First-principles data

## Hg5ZnSe5Te (No. 143), +2% equibiaxial strain in (0001)
OFR2 results
theoretical band gap: 0.00 eV

## Rh6CoPt (No. 65)
HSE results
theoretical band gap: 0.00 eV

## Hf3SSe3Te2 (No. 8)
HSE12s results
theoretical band gap: 0.41 eV

## alpha-rhombohedral B, +1.6% equibiaxial strain in (11-20)
HSE results
theoretical band gap: 1.98 eV
experiment: unstrained B (phase not stated): band gap = 1.55 eV (298 K)

## Sc2InTe (No. 194)
r²SCAN results
theoretical band gap: 0.00 eV

## Cd2Al2SiGeO8F2 (C2)
BEEF-vdW results
theoretical band gap: 2.87 eV

## La2CCl2 (No. 164)
HISS results
theoretical band gap: 1.39 eV

## LaAg3Sb2 (No. 164), under +3.38% shear between [1-100] and [11-20]
SCAN0 results
theoretical band gap: 0.86 eV

## TaPt (No. 221)
HSE results
theoretical band gap: 0.00 eV
experiment: TaPt (phase not stated): band gap = 0 eV (a metal, no gap)

## vacancy-ordered double perovskite Rb2SeBr6 (Fm-3m), at 2 GPa
HSE results
theoretical band gap: 2.34 eV

## Pd3TeSSe4 (No. 156), +0.5% equibiaxial strain in (0001)
HSE06+D3(BJ) results
theoretical band gap: 0.00 eV

## ZrTa2SnSe8 (No. 10)
HSE results
theoretical band gap: 0.00 eV

## ScAl6GaN8 (P3m1)
HSE results
theoretical band gap: 4.05 eV

## Ni2AgCu5 (Pmm2), -1% uniaxial strain along [100]
HISS results
theoretical band gap: 0.00 eV

## Mg2CdSnSe4 (No. 5)
r²SCAN results
theoretical band gap: 0.00 eV

## Sb3AsN12 (No. 160)
HSE results
theoretical band gap: 1.18 eV

## Ti4CoNi3 (No. 2), ordering with P-1 symmetry, 38% of pairs unlike
HSE results
theoretical band gap: 0.00 eV

## C6H7BrO3 (No. 1)
TPSSh results
theoretical band gap: 5.77 eV

## fluorite-type SiO2
HSE06@PBE results
theoretical band gap: 3.62 eV
experiment: SiO2 (phase not stated): band gap = 9.0 eV (300 K)

## rock salt ScN, +1% equibiaxial strain in (001)
LDA results
theoretical band gap: 0.00 eV
experiment: unstrained ScN (Fm-3m): band gap = 0.9 eV

## NpAl3 (No. 221)
HSE results
theoretical band gap: 0.00 eV

## beta-MoB (Cmcm)
LDA results
theoretical band gap: 0.00 eV
experiment: band gap = 0 eV (β, metallic, no gap)

## SeF6 (No. 229), under 6 GPa
evGW0@r2SCAN results
theoretical band gap: 10.64 eV

## Cs2KYBr6 (Fm-3m), +1.2% biaxial strain in the (001) plane
B3PW91 results
theoretical band gap: 5.86 eV